Relaxed structures from a DFT study of Ge at the coincidence interface of Cu(111) with O-terminated α-quartz SiO2(0001)

They can include metastable forms and reference structures, such as a clean host or a free molecule. Learned potentials proposed many of the starting structures, and made any amorphous part.

A periodic cell (Cu86GeO36Si15), relaxed in r2SCAN with the first 21 atoms held:
138
Lattice="7.585 4.3792 0 -7.585 4.3792 0 0.9284 1.6236 25.1475" pbc="T T T"
Si -5.202 5.273 21.644
Si -0.145 5.273 21.644
Si 4.911 5.273 21.644
O -0.626 3.957 22.442
O 4.431 3.957 22.442
O 1.903 8.336 22.442
O -5.014 6.44 22.781
O 0.042 6.44 22.781
O 5.099 6.44 22.781
Cu -2.304 3.803 23.806
Cu 2.752 3.803 23.806
Cu 0.224 8.182 23.806
Cu 0.218 3.717 24.172
Cu -6.228 5.935 24.248
Cu -3.625 5.899 24.156
Cu -1.172 5.935 24.248
Cu 1.432 5.899 24.156
Cu 3.885 5.936 24.248
Cu 6.489 5.899 24.156
Cu -2.31 8.096 24.172
Cu 2.747 8.097 24.172
Cu -2.053 1.409 0.996
Cu 0.506 1.428 1.011
Cu -3.324 3.567 0.981
Cu 1.733 3.569 0.982
Cu -4.581 5.788 0.995
Cu -2.021 5.806 1.012
Cu 0.475 5.788 0.997
Cu 3.034 5.805 1.014
Cu -0.794 7.948 0.98
Cu -5.831 3.58 1.064
Cu -0.776 3.581 1.065
Cu 4.282 3.581 1.062
Cu -2.06 2.867 3.07
Cu 0.487 2.873 3.091
Cu 2.999 2.871 3.066
Cu -5.835 5.066 3.064
Cu -3.312 5.056 3.052
Cu -0.782 5.064 3.07
Cu 1.741 5.058 3.056
Cu 4.275 5.064 3.067
Cu 6.803 5.059 3.052
Cu 3.016 7.249 3.091
Cu -2.037 7.251 3.084
Cu 0.471 7.251 3.068
Cu -0.794 2.146 5.121
Cu 1.746 2.151 5.132
Cu -4.576 4.341 5.129
Cu -2.055 4.331 5.118
Cu 0.47 4.341 5.141
Cu 2.996 4.342 5.113
Cu 5.537 4.345 5.124
Cu -3.316 6.527 5.106
Cu -0.781 6.526 5.131
Cu 1.731 6.525 5.123
Cu 4.268 6.521 5.14
Cu 0.483 8.724 5.112
Cu 4.255 3.623 7.142
Cu -2.052 5.793 7.147
Cu 0.476 1.433 7.167
Cu -3.315 3.6 7.199
Cu -0.806 3.602 7.189
Cu 1.73 3.625 7.199
Cu -4.571 5.813 7.181
Cu 0.469 5.8 7.214
Cu 2.981 5.801 7.18
Cu 5.525 5.808 7.206
Cu -0.768 8.006 7.164
Cu 1.741 7.995 7.172
Cu -2.054 7.278 9.126
Cu 0.446 2.894 9.237
Cu 2.998 2.927 9.231
Cu -5.855 5.086 9.192
Cu -3.301 5.069 9.222
Cu -0.827 5.059 9.232
Cu 4.215 5.08 9.215
Cu 6.806 5.107 9.237
Cu 2.983 7.255 9.238
Cu -2.041 2.886 9.337
Cu 1.735 5.104 9.324
Cu 0.496 7.268 9.255
Cu 5.467 4.408 11.124
Cu 1.729 2.132 11.181
Cu -4.628 4.373 11.172
Cu 0.422 4.356 11.239
Cu -0.8 6.514 11.168
Cu -3.324 6.551 11.18
Cu 4.232 6.528 11.25
Cu 0.475 8.728 11.26
Cu 2.965 4.316 11.421
Cu -2.086 4.369 11.402
Cu -0.79 2.151 11.501
Cu 1.718 6.558 11.51
Ge -1.555 7.741 13.039
Cu 1.121 3.196 13.316
O -2.629 4.56 13.324
Cu 3.543 7.787 13.33
O 2.703 4.093 13.431
O -0.392 2.19 13.56
O 2.147 6.643 13.566
O -0.067 8.329 13.831
O -2.554 7.057 14.325
Si 2.618 5.358 14.443
Si 7.593 5.38 14.592
Si -2.423 5.47 14.645
O -6.056 5.65 15.109
O 4.084 5.698 15.078
O -0.913 5.27 15.156
O -3.546 5.033 15.723
O 1.613 4.997 15.676
O 6.588 5.277 15.845
Si -5.015 5.347 16.325
Si 5.065 5.441 16.347
Si 0.158 5.209 16.355
O 4.588 4.116 17.122
O 2.052 8.421 17.102
O -0.287 3.942 17.245
O 0.162 6.567 17.233
O -4.92 6.642 17.271
O 5.079 6.738 17.303
Si -1.489 3.309 18.132
Si 3.555 3.337 18.088
Si 1.014 7.656 18.077
O 2.53 4.402 18.728
O -2.438 4.474 18.714
O -0.001 8.726 18.731
O 1.882 6.919 19.218
O -3.166 6.964 19.222
O -0.739 2.47 19.28
Si 2.385 5.533 19.874
Si 7.424 5.473 19.888
Si -2.66 5.575 19.874
O -6.299 5.746 20.547
O 3.833 5.771 20.545
O -1.23 5.811 20.575
O -3.769 5.038 20.916
O 1.292 5.02 20.939
O 6.353 4.957 20.973

A periodic cell (Cu86GeO36Si15), relaxed in r2SCAN with the first 21 atoms held:
138
Lattice="7.585 4.3792 0 -7.585 4.3792 0 0.9284 1.6236 25.1475" pbc="T T T"
Si -5.202 5.273 21.644
Si -0.145 5.273 21.644
Si 4.911 5.273 21.644
O -0.626 3.957 22.442
O 4.431 3.957 22.442
O 1.903 8.336 22.442
O -5.014 6.44 22.781
O 0.042 6.44 22.781
O 5.099 6.44 22.781
Cu -2.304 3.803 23.806
Cu 2.752 3.803 23.806
Cu 0.224 8.182 23.806
Cu 0.218 3.717 24.172
Cu -6.228 5.935 24.248
Cu -3.625 5.899 24.156
Cu -1.172 5.935 24.248
Cu 1.432 5.899 24.156
Cu 3.885 5.936 24.248
Cu 6.489 5.899 24.156
Cu -2.31 8.096 24.172
Cu 2.747 8.097 24.172
Cu -2.046 1.411 1.005
Cu 0.511 1.428 1.018
Cu -3.318 3.571 0.99
Cu 1.739 3.572 0.989
Cu -4.572 5.79 1.005
Cu -2.016 5.808 1.018
Cu 0.485 5.789 1.006
Cu 3.042 5.808 1.018
Cu -0.788 7.952 0.988
Cu -5.825 3.583 1.072
Cu -0.769 3.583 1.072
Cu 4.289 3.583 1.071
Cu -2.045 2.875 3.083
Cu 0.501 2.875 3.103
Cu 3.012 2.874 3.083
Cu -5.825 5.069 3.078
Cu -3.299 5.062 3.071
Cu -0.768 5.07 3.083
Cu 1.759 5.061 3.071
Cu 4.289 5.069 3.083
Cu 6.814 5.063 3.068
Cu -2.024 7.256 3.101
Cu 0.483 7.252 3.082
Cu 3.03 7.254 3.104
Cu -0.778 2.153 5.139
Cu -4.565 4.348 5.149
Cu -2.036 4.345 5.139
Cu 3.022 4.345 5.138
Cu -3.296 6.536 5.131
Cu 1.75 6.53 5.139
Cu 0.49 8.723 5.135
Cu 1.76 2.152 5.156
Cu 0.494 4.346 5.151
Cu 5.553 4.349 5.155
Cu -0.766 6.534 5.163
Cu 4.289 6.534 5.156
Cu 0.488 1.43 7.19
Cu -3.288 3.628 7.22
Cu -0.774 3.618 7.199
Cu 1.773 3.621 7.219
Cu 4.286 3.621 7.2
Cu -4.532 5.824 7.201
Cu -2.03 5.805 7.199
Cu 0.499 5.796 7.231
Cu 3.02 5.804 7.194
Cu 5.547 5.817 7.233
Cu -0.761 8.003 7.233
Cu 1.754 7.992 7.191
Cu 0.487 2.896 9.23
Cu -5.805 5.097 9.171
Cu -2.057 7.26 9.238
Cu 3.016 7.268 9.228
Cu -2.018 2.905 9.318
Cu 3.042 2.903 9.331
Cu -3.284 5.099 9.325
Cu -0.804 5.068 9.264
Cu 1.777 5.096 9.316
Cu 4.256 5.068 9.256
Cu 6.83 5.109 9.291
Cu 0.518 7.265 9.29
Cu 1.714 2.101 11.223
Cu -4.635 4.361 11.223
Cu 0.439 4.354 11.214
Cu 5.519 4.362 11.22
Cu -0.792 6.528 11.235
Cu 4.248 6.505 11.213
Cu -2.072 4.335 11.434
Cu 2.983 4.333 11.431
Cu -0.793 2.156 11.458
Cu -3.315 6.549 11.462
Cu 1.724 6.548 11.462
Ge 0.47 8.71 11.567
Cu 1.048 3.248 13.31
Cu 3.585 7.612 13.308
O -2.433 4.138 13.428
O 2.605 4.175 13.419
Cu -1.581 7.627 13.375
O -0.501 2.314 13.536
O -3.112 6.659 13.523
O 2.014 6.714 13.527
O 0.017 8.519 13.518
Si -2.671 5.388 14.423
Si 2.391 5.422 14.423
Si 7.446 5.447 14.489
O -6.316 5.758 15.224
O -1.289 5.776 15.193
O 3.774 5.763 15.211
O -3.801 4.999 15.521
O 1.234 5.043 15.497
O 6.303 5.08 15.565
Si -5.19 5.288 16.29
Si -0.163 5.31 16.263
Si 4.885 5.325 16.301
O -0.627 3.925 16.945
O 4.444 3.933 16.977
O 1.921 8.29 16.974
O 0.018 6.486 17.348
O -5.006 6.472 17.364
O 5.046 6.509 17.378
Si -1.568 3.226 18.067
Si 3.497 3.215 18.078
Si 0.958 7.586 18.071
O 2.534 4.326 18.736
O -2.505 4.351 18.737
O 0.012 8.71 18.733
O -0.613 2.497 19.141
O -3.141 6.89 19.173
O 1.897 6.865 19.162
Si 7.448 5.5 19.849
Si -2.663 5.508 19.861
Si 2.387 5.49 19.857
O -6.286 5.753 20.537
O -1.226 5.763 20.543
O 3.824 5.75 20.539
O -3.767 5.025 20.927
O 1.289 5.015 20.932
O 6.343 5.032 20.921

A periodic cell (Cu86GeO36Si15), relaxed in r2SCAN with the first 21 atoms held:
138
Lattice="7.585 4.3792 0 -7.585 4.3792 0 0.9284 1.6236 25.1475" pbc="T T T"
Si -5.202 5.273 21.644
Si -0.145 5.273 21.644
Si 4.911 5.273 21.644
O -0.626 3.957 22.442
O 4.431 3.957 22.442
O 1.903 8.336 22.442
O -5.014 6.44 22.781
O 0.042 6.44 22.781
O 5.099 6.44 22.781
Cu -2.304 3.803 23.806
Cu 2.752 3.803 23.806
Cu 0.224 8.182 23.806
Cu 0.218 3.717 24.172
Cu -6.228 5.935 24.248
Cu -3.625 5.899 24.156
Cu -1.172 5.935 24.248
Cu 1.432 5.899 24.156
Cu 3.885 5.936 24.248
Cu 6.489 5.899 24.156
Cu -2.31 8.096 24.172
Cu 2.747 8.097 24.172
Cu -2.055 1.404 1.005
Cu 0.5 1.423 1.019
Cu -3.327 3.564 0.985
Cu 1.73 3.565 0.986
Cu -4.585 5.783 1.005
Cu -2.027 5.801 1.022
Cu 0.473 5.784 1.004
Cu 3.03 5.801 1.021
Cu -0.799 7.944 0.984
Cu -5.835 3.577 1.074
Cu -0.778 3.575 1.07
Cu 4.278 3.576 1.072
Cu -2.067 2.863 3.079
Cu 0.482 2.864 3.101
Cu 2.993 2.863 3.082
Cu -3.32 5.048 3.067
Cu 1.738 5.049 3.069
Cu 6.795 5.046 3.066
Cu -5.848 5.059 3.08
Cu -0.788 5.054 3.08
Cu 4.27 5.056 3.082
Cu -2.046 7.242 3.105
Cu 0.462 7.241 3.082
Cu 3.011 7.242 3.104
Cu -0.806 2.135 5.128
Cu -4.6 4.334 5.143
Cu -2.067 4.326 5.137
Cu 2.994 4.329 5.138
Cu -3.333 6.513 5.138
Cu 1.722 6.515 5.138
Cu 0.46 8.706 5.138
Cu 1.732 2.139 5.156
Cu 0.468 4.33 5.152
Cu 5.523 4.331 5.154
Cu -0.796 6.508 5.154
Cu 4.261 6.516 5.16
Cu 0.457 1.406 7.182
Cu -3.35 3.615 7.203
Cu -0.81 3.599 7.183
Cu 1.745 3.609 7.219
Cu 4.252 3.592 7.197
Cu -4.596 5.796 7.233
Cu -2.075 5.785 7.2
Cu 0.468 5.783 7.237
Cu 2.981 5.788 7.198
Cu 5.519 5.788 7.225
Cu -0.797 7.958 7.21
Cu 1.714 7.972 7.201
Cu -2.092 2.896 9.239
Cu 0.444 2.871 9.193
Cu -5.894 5.045 9.24
Cu -0.837 5.049 9.249
Cu 4.212 5.041 9.245
Cu 6.788 5.044 9.248
Cu 2.962 7.243 9.249
Cu 2.998 2.88 9.331
Cu -3.331 5.082 9.317
Cu 1.733 5.073 9.336
Cu -2.093 7.241 9.255
Cu 0.474 7.247 9.325
Cu 1.65 2.107 11.216
Cu -4.666 4.344 11.216
Cu 0.391 4.3 11.236
Cu 5.468 4.349 11.226
Cu -0.839 6.472 11.222
Cu 4.221 6.485 11.221
Cu -2.117 4.292 11.427
Cu 2.94 4.306 11.444
Cu 0.395 8.695 11.431
Cu -3.363 6.517 11.457
Cu 1.689 6.519 11.467
Ge -0.873 2.133 11.594
Cu -1.476 7.613 13.316
Cu 3.559 7.633 13.309
Cu 1.137 3.236 13.378
O -2.441 4.126 13.456
O 2.689 4.165 13.456
O -3.022 6.665 13.486
O 2.015 6.69 13.506
O 0.085 8.529 13.474
O -0.457 2.32 13.578
Si -2.634 5.404 14.422
Si 2.431 5.428 14.43
Si 7.487 5.386 14.485
O -6.296 5.764 15.231
O -1.242 5.769 15.183
O 3.803 5.807 15.219
O 1.276 5.042 15.505
O -3.77 5.067 15.53
O 6.325 5.062 15.557
Si -5.163 5.316 16.301
Si -0.123 5.322 16.265
Si 4.915 5.339 16.297
O -0.588 3.948 16.967
O 4.453 3.954 16.977
O 1.965 8.313 16.987
O 0.052 6.516 17.331
O -5.007 6.503 17.373
O 5.091 6.521 17.372
Si -1.545 3.248 18.073
Si 3.506 3.242 18.081
Si 0.981 7.614 18.07
O -2.498 4.371 18.726
O 2.542 4.356 18.733
O 0.024 8.739 18.716
O -0.608 2.522 19.165
O -3.137 6.909 19.177
O 1.897 6.89 19.178
Si 7.448 5.513 19.85
Si -2.663 5.521 19.858
Si 2.387 5.51 19.862
O -6.289 5.757 20.544
O -1.228 5.767 20.546
O 3.822 5.763 20.547
O -3.77 5.031 20.919
O 1.288 5.02 20.929
O 6.338 5.029 20.911

A periodic cell (Cu86GeO36Si15), relaxed in r2SCAN with the first 21 atoms held:
138
Lattice="7.585 4.3792 0 -7.585 4.3792 0 0.9284 1.6236 25.1475" pbc="T T T"
Si -5.202 5.273 21.644
Si -0.145 5.273 21.644
Si 4.911 5.273 21.644
O -0.626 3.957 22.442
O 4.431 3.957 22.442
O 1.903 8.336 22.442
O -5.014 6.44 22.781
O 0.042 6.44 22.781
O 5.099 6.44 22.781
Cu -2.304 3.803 23.806
Cu 2.752 3.803 23.806
Cu 0.224 8.182 23.806
Cu 0.218 3.717 24.172
Cu -6.228 5.935 24.248
Cu -3.625 5.899 24.156
Cu -1.172 5.935 24.248
Cu 1.432 5.899 24.156
Cu 3.885 5.936 24.248
Cu 6.489 5.899 24.156
Cu -2.31 8.096 24.172
Cu 2.747 8.097 24.172
Cu -2.053 1.408 1.007
Cu 0.504 1.426 1.021
Cu -3.326 3.568 0.987
Cu 1.733 3.567 0.988
Cu -4.58 5.786 1.007
Cu -2.025 5.804 1.021
Cu 0.475 5.786 1.005
Cu 3.032 5.804 1.022
Cu -0.795 7.948 0.991
Cu -5.832 3.579 1.073
Cu -0.776 3.579 1.076
Cu 4.28 3.581 1.073
Cu -2.064 2.869 3.083
Cu 0.487 2.868 3.108
Cu 2.997 2.868 3.087
Cu -5.841 5.063 3.082
Cu -3.313 5.055 3.072
Cu -0.785 5.063 3.086
Cu 1.741 5.053 3.071
Cu 4.273 5.063 3.086
Cu 6.799 5.057 3.073
Cu -2.042 7.249 3.108
Cu 0.469 7.246 3.085
Cu 3.015 7.248 3.105
Cu -0.804 2.149 5.136
Cu -2.06 4.336 5.144
Cu 2.997 4.337 5.146
Cu -3.325 6.522 5.145
Cu 1.733 6.519 5.141
Cu 0.471 8.715 5.14
Cu 1.741 2.143 5.163
Cu -4.584 4.34 5.151
Cu 0.47 4.34 5.157
Cu 5.529 4.341 5.159
Cu -0.788 6.525 5.163
Cu 4.266 6.524 5.162
Cu 0.449 1.425 7.182
Cu -3.317 3.61 7.226
Cu -0.803 3.611 7.207
Cu 1.735 3.612 7.225
Cu 4.258 3.605 7.202
Cu -4.582 5.799 7.234
Cu -2.058 5.796 7.205
Cu 0.476 5.8 7.237
Cu 2.995 5.796 7.21
Cu 5.522 5.803 7.241
Cu -0.79 7.995 7.229
Cu 1.728 7.982 7.191
Cu 0.45 2.877 9.246
Cu -5.911 5.07 9.208
Cu -2.079 7.256 9.25
Cu -2.035 2.885 9.322
Cu 3.011 2.899 9.313
Cu -3.304 5.088 9.316
Cu -0.82 5.058 9.262
Cu 1.746 5.087 9.322
Cu 4.228 5.058 9.263
Cu 6.795 5.088 9.32
Cu 0.473 7.263 9.311
Cu 2.973 7.264 9.253
Cu 1.691 2.137 11.224
Cu 0.423 4.349 11.229
Cu 5.476 4.346 11.23
Ge -4.666 4.406 11.244
Cu -0.823 6.493 11.224
Cu 4.24 6.483 11.23
Cu 2.963 4.321 11.441
Cu 0.416 8.694 11.443
Cu -0.82 2.151 11.463
Cu -2.072 4.322 11.46
Cu -3.327 6.546 11.482
Cu 1.706 6.513 11.474
Cu 1.061 3.235 13.324
Cu -1.486 7.606 13.322
Cu 3.614 7.611 13.342
O 2.629 4.137 13.437
O 0.084 8.499 13.442
O -0.479 2.283 13.484
O -2.382 4.126 13.48
O -3.029 6.666 13.52
O 2.042 6.676 13.515
Si -2.618 5.399 14.442
Si 2.423 5.398 14.427
Si 7.482 5.393 14.417
O -6.291 5.749 15.173
O -1.242 5.789 15.215
O 3.813 5.758 15.192
O -3.77 5.037 15.526
O 1.277 5.032 15.515
O 6.34 5.062 15.518
Si -5.176 5.32 16.268
Si -0.117 5.319 16.28
Si 4.937 5.322 16.273
O -0.585 3.942 16.973
O 4.484 3.945 16.976
O 1.946 8.331 16.98
O -5.014 6.524 17.325
O 5.096 6.514 17.342
O 0.065 6.502 17.355
Si -1.549 3.234 18.066
Si 3.509 3.238 18.06
Si 0.988 7.616 18.073
O -2.503 4.35 18.729
O 2.553 4.357 18.721
O 0.022 8.726 18.731
O -0.618 2.507 19.161
O -3.154 6.885 19.16
O 1.922 6.899 19.172
Si -2.667 5.507 19.854
Si 2.393 5.509 19.852
Si 7.447 5.506 19.854
O -6.289 5.759 20.545
O -1.235 5.762 20.547
O 3.825 5.757 20.545
O -3.771 5.024 20.922
O 1.284 5.026 20.917
O 6.343 5.026 20.923

A periodic cell (Cu86GeO36Si15), relaxed in r2SCAN with the first 21 atoms held:
138
Lattice="7.585 4.3792 0 -7.585 4.3792 0 0.9284 1.6236 25.1475" pbc="T T T"
Si -5.202 5.273 21.644
Si -0.145 5.273 21.644
Si 4.911 5.273 21.644
O -0.626 3.957 22.442
O 4.431 3.957 22.442
O 1.903 8.336 22.442
O -5.014 6.44 22.781
O 0.042 6.44 22.781
O 5.099 6.44 22.781
Cu -2.304 3.803 23.806
Cu 2.752 3.803 23.806
Cu 0.224 8.182 23.806
Cu 0.218 3.717 24.172
Cu -6.228 5.935 24.248
Cu -3.625 5.899 24.156
Cu -1.172 5.935 24.248
Cu 1.432 5.899 24.156
Cu 3.885 5.936 24.248
Cu 6.489 5.899 24.156
Cu -2.31 8.096 24.172
Cu 2.747 8.097 24.172
Cu -2.047 1.404 1.008
Cu 0.509 1.422 1.02
Cu -3.32 3.563 0.986
Cu 1.737 3.566 0.99
Cu -4.576 5.782 1.007
Cu -2.021 5.802 1.022
Cu 0.48 5.784 1.006
Cu 3.037 5.803 1.02
Cu -0.792 7.945 0.988
Cu -5.829 3.578 1.074
Cu -0.771 3.577 1.073
Cu 4.286 3.576 1.072
Cu -2.052 2.863 3.083
Cu 0.496 2.863 3.108
Cu 3.005 2.862 3.086
Cu -3.306 5.047 3.068
Cu 6.809 5.05 3.074
Cu -5.832 5.058 3.085
Cu -0.775 5.057 3.085
Cu 1.751 5.052 3.071
Cu 4.281 5.056 3.081
Cu -2.032 7.244 3.108
Cu 0.474 7.242 3.084
Cu 3.022 7.244 3.104
Cu -0.786 2.138 5.143
Cu -2.047 4.327 5.142
Cu 3.01 4.329 5.14
Cu -3.314 6.506 5.136
Cu 1.741 6.52 5.14
Cu 0.482 8.707 5.146
Cu 1.752 2.136 5.165
Cu -4.574 4.331 5.154
Cu 0.488 4.333 5.156
Cu 5.539 4.333 5.155
Cu -0.777 6.514 5.163
Cu 4.279 6.517 5.155
Cu 0.481 1.41 7.201
Cu -3.304 3.605 7.222
Cu -0.779 3.602 7.201
Cu 1.759 3.601 7.229
Cu 4.271 3.58 7.182
Cu -4.571 5.784 7.24
Cu -2.046 5.782 7.203
Cu 0.49 5.795 7.236
Cu 3.005 5.788 7.189
Cu 5.544 5.793 7.231
Cu -0.776 7.978 7.225
Cu 1.744 7.978 7.212
Cu 0.468 2.868 9.249
Cu 4.244 5.017 9.21
Cu -2.061 7.246 9.245
Cu -2.021 2.892 9.309
Cu 3.026 2.875 9.326
Cu -5.867 5.05 9.264
Cu -3.295 5.09 9.316
Cu -0.806 5.057 9.259
Cu 1.755 5.074 9.307
Cu 6.826 5.074 9.305
Cu 3.002 7.24 9.254
Cu 0.502 7.263 9.325
Cu 1.722 2.116 11.232
Cu 5.505 4.321 11.223
Cu -4.626 4.359 11.231
Cu 0.44 4.352 11.22
Ge 4.29 6.44 11.235
Cu -0.809 6.492 11.227
Cu -2.067 4.336 11.446
Cu 2.97 4.311 11.449
Cu 0.449 8.705 11.435
Cu -0.775 2.165 11.47
Cu -3.329 6.526 11.466
Cu 1.706 6.537 11.479
Cu 1.04 3.256 13.322
Cu -1.467 7.626 13.322
Cu 3.558 7.631 13.343
O -2.455 4.174 13.445
O 2.602 4.164 13.44
O 0.087 8.554 13.423
O -0.512 2.332 13.514
O -3.031 6.714 13.502
O 1.986 6.704 13.537
Si -2.658 5.438 14.426
Si 2.383 5.421 14.434
Si 7.454 5.428 14.421
O 1.242 1.399 15.215
O -1.277 5.793 15.21
O 3.769 5.78 15.208
O 1.241 5.036 15.518
O 6.291 5.049 15.487
O -3.816 5.074 15.501
Si -5.209 5.324 16.276
Si -0.154 5.321 16.278
Si 4.902 5.316 16.267
O -0.618 3.941 16.965
O 4.45 3.933 16.958
O 1.931 8.316 16.965
O -5.032 6.502 17.359
O 0.034 6.502 17.355
O 5.089 6.493 17.35
Si -1.563 3.223 18.067
Si 3.5 3.226 18.065
Si 0.976 7.607 18.066
O -2.517 4.336 18.735
O 2.552 4.345 18.733
O 0.023 8.725 18.73
O -0.618 2.505 19.157
O -3.141 6.882 19.153
O 1.914 6.886 19.159
Si -2.666 5.503 19.852
Si 2.392 5.506 19.854
Si 7.448 5.505 19.852
O -6.29 5.759 20.546
O -1.232 5.755 20.542
O 3.824 5.761 20.546
O -3.77 5.029 20.924
O 1.287 5.028 20.923
O 6.342 5.026 20.921

A periodic cell (Cu86GeO36Si15), relaxed in r2SCAN with the first 21 atoms held:
138
Lattice="7.585 4.3792 0 -7.585 4.3792 0 0.9284 1.6236 25.1475" pbc="T T T"
Si -5.202 5.273 21.644
Si -0.145 5.273 21.644
Si 4.911 5.273 21.644
O -0.626 3.957 22.442
O 4.431 3.957 22.442
O 1.903 8.336 22.442
O -5.014 6.44 22.781
O 0.042 6.44 22.781
O 5.099 6.44 22.781
Cu -2.304 3.803 23.806
Cu 2.752 3.803 23.806
Cu 0.224 8.182 23.806
Cu 0.218 3.717 24.172
Cu -6.228 5.935 24.248
Cu -3.625 5.899 24.156
Cu -1.172 5.935 24.248
Cu 1.432 5.899 24.156
Cu 3.885 5.936 24.248
Cu 6.489 5.899 24.156
Cu -2.31 8.096 24.172
Cu 2.747 8.097 24.172
Cu -2.049 1.405 1.007
Cu 0.507 1.423 1.019
Cu -3.321 3.564 0.989
Cu 1.736 3.565 0.989
Cu -4.578 5.784 1.007
Cu -2.02 5.802 1.023
Cu 0.478 5.784 1.008
Cu 3.037 5.803 1.022
Cu -0.793 7.945 0.986
Cu -5.828 3.577 1.075
Cu -0.773 3.578 1.073
Cu 4.283 3.578 1.074
Cu -2.055 2.863 3.087
Cu 0.491 2.865 3.106
Cu 3.001 2.864 3.087
Cu -5.836 5.06 3.085
Cu -3.31 5.05 3.07
Cu -0.778 5.058 3.086
Cu 1.748 5.052 3.07
Cu 4.279 5.06 3.087
Cu 6.805 5.051 3.068
Cu -2.035 7.246 3.106
Cu 0.472 7.245 3.084
Cu 3.021 7.244 3.111
Cu -0.791 2.137 5.146
Cu -2.054 4.332 5.142
Cu 3.005 4.333 5.14
Cu -3.317 6.518 5.138
Cu 1.735 6.517 5.141
Cu 0.476 8.711 5.143
Cu 1.747 2.142 5.164
Cu -4.578 4.337 5.156
Cu 0.48 4.333 5.155
Cu 5.538 4.337 5.159
Cu -0.782 6.516 5.159
Cu 4.276 6.52 5.17
Cu 0.488 1.414 7.196
Cu -3.31 3.609 7.231
Cu -0.792 3.611 7.195
Cu 1.752 3.611 7.228
Cu 4.258 3.596 7.194
Cu -4.569 5.795 7.236
Cu -2.054 5.789 7.201
Cu 0.482 5.792 7.239
Cu 3 5.791 7.2
Cu 5.53 5.798 7.242
Cu -0.777 7.967 7.217
Cu 1.747 7.973 7.197
Cu 0.473 2.887 9.245
Cu -2.076 7.234 9.246
Cu -2.045 2.903 9.339
Cu 3.021 2.883 9.33
Cu -5.847 5.053 9.264
Cu -3.302 5.084 9.327
Cu -0.818 5.054 9.264
Cu 1.75 5.081 9.325
Cu 4.209 5.051 9.267
Ge 6.822 5.09 9.341
Cu 0.507 7.244 9.338
Cu 2.992 7.248 9.251
Cu 1.722 2.113 11.241
Cu -4.629 4.341 11.233
Cu 0.424 4.344 11.227
Cu 5.469 4.339 11.233
Cu -0.821 6.472 11.242
Cu 4.225 6.491 11.243
Cu -2.096 4.312 11.448
Cu 2.964 4.315 11.449
Cu -0.811 2.157 11.504
Cu -3.336 6.529 11.469
Cu 1.716 6.527 11.473
Cu 0.438 8.69 11.471
Cu 1.041 3.242 13.322
Cu -1.481 7.624 13.321
Cu 3.576 7.623 13.327
O 2.61 4.146 13.439
O -2.441 4.151 13.44
O 0.089 8.527 13.444
O -0.515 2.31 13.511
O -3.036 6.693 13.5
O 2.022 6.689 13.5
Si -2.655 5.418 14.42
Si 2.402 5.413 14.42
Si 7.458 5.413 14.429
O 1.253 1.398 15.205
O -1.274 5.78 15.2
O 3.783 5.772 15.198
O 6.304 5.044 15.504
O -3.809 5.053 15.498
O 1.247 5.053 15.5
Si -5.202 5.319 16.272
Si -0.147 5.322 16.269
Si 4.909 5.318 16.27
O -0.603 3.94 16.961
O 4.454 3.938 16.965
O 1.929 8.316 16.963
O -5.022 6.502 17.348
O 0.033 6.504 17.345
O 5.09 6.504 17.342
Si -1.555 3.228 18.062
Si 3.501 3.226 18.066
Si 0.974 7.606 18.063
O -2.509 4.342 18.73
O 2.547 4.341 18.732
O 0.022 8.722 18.73
O -0.614 2.503 19.151
O -3.142 6.883 19.154
O 1.913 6.881 19.153
Si -2.665 5.503 19.852
Si 2.391 5.503 19.852
Si 7.448 5.505 19.851
O -6.29 5.759 20.544
O -1.232 5.757 20.543
O 3.824 5.758 20.544
O -3.771 5.027 20.92
O 1.286 5.027 20.922
O 6.342 5.028 20.919
